{"compound": "monoclinic LiCm(CO3)2", "space_group": "C2/c", "method": "r²SCAN", "electron density of states mass [m_e]": 6.8, "effective density of conduction states at 300 K [per cm³]": 4.4e+20, "distance to the next conduction band of its spin [eV]": 0.00, "distance to the conduction bottom of the other spin [eV]": 1.09, "hole mass [m_e]": 3.1, "hole density of states mass [m_e]": 2.2}
{"compound": "tetragonal Np2Pt2In", "space_group": "P4/mbm", "system": "237Np Mössbauer parameters", "method": "r²SCAN", "isomer shift against NpAl2 (Np) [mm/s]": 2}
{"compound": "rhombohedral KLuTe2", "space_group": "R-3m", "method": "r²SCAN+rVV10", "electron mass (in the ab plane) [m_e]": 0.38, "electron mass (along c) [m_e]": 0.76}
{"compound": "tetragonal Co2NiZn", "space_group": "P4mm", "method": "r²SCAN", "formation energy [eV per atom]": -0.04}
{"compound": "cubic V15Rh", "space_group": "Pm-3m", "method": "r²SCAN", "electrons per atom (filled shells, V 3d)": 4.0, "band centre from the Fermi level (filled shells, V 3d) [eV]": -1.39, "electrons per atom (filled shells, Rh 4d)": 8.2, "band centre from the Fermi level (filled shells, Rh 4d) [eV]": -3.62}
{"compound": "Fe6GaGe", "space_group": "P4/mmm", "method": "r²SCAN", "magnetisation [T]": 1.78, "spin polarisation at Fermi level [%]": 20}
{"compound": "cubic Ba2NiCuZn6", "space_group": "Fm-3m", "method": "r²SCAN", "formation energy [eV per atom]": -0.15}
{"compound": "Co2RuTa4Se12", "space_group": "C2/m", "method": "r²SCAN+rVV10", "quadrupole coupling size (Ru) [MHz]": 130, "highest NQR line (Ru) [MHz]": 38.9}
{"compound": "triclinic C11H9BrCl2O2", "space_group": "P-1", "method": "r²SCAN+rVV10", "calculated band gap [eV]": 2.79}
{"compound": "FrK2F3", "space_group": "P-3m1", "method": "r²SCAN", "distance to the next valence band [eV]": 0.01}
{"compound": "tetragonal BaAg2SiSe4", "space_group": "I-42m", "method": "r²SCAN+rVV10", "electrons per atom (filled shells, Ag 4d)": 9.9, "band centre from the valence band top (filled shells, Ag 4d) [eV]": -4.16, "electrons per atom (filled shells, Ba 5p)": 6.0, "band centre from the valence band top (filled shells, Ba 5p) [eV]": -13.64, "electrons per atom (filled shells, Si 3p)": 2.3, "electrons per atom (filled shells, Se 4p)": 4.8}
{"compound": "Sc2Sb", "space_group": "P4/nmm", "method": "r²SCAN", "calculated band gap [eV]": 0.00}
{"compound": "NaSr2", "space_group": "I4/mmm", "method": "r²SCAN", "reflectance (450 nm) [%]": 63, "reflectance (550 nm) [%]": 72, "reflectance (633 nm) [%]": 78, "reflectance (650 nm) [%]": 79}
{"compound": "cubic VMnRuZn", "space_group": "F-43m", "system": "99Ru Mössbauer parameters", "method": "r²SCAN", "isomer shift against Ru metal (Ru) [mm/s]": -0.20, "quadrupole coupling (Ru) [mm/s]": 0.00}
{"compound": "Bi2Cu5B4O14", "space_group": "P-1", "method": "r²SCAN+U", "Curie temperature [K]": 15, "mean field temperature [K]": 46, "Curie Weiss temperature [K]": 11, "magnon bandwidth [meV]": 49, "spin wave stiffness [meV Å²]": 103, "exchange stiffness [pJ/m]": 0.14}
{"compound": "monoclinic Ba2Pd6PtGe", "space_group": "C2/m", "method": "r²SCAN", "colour CIELAB (L*)": 78, "colour CIELAB (a*)": 0.00, "colour CIELAB (b*)": 1, "colour CIELAB (C*)": 1}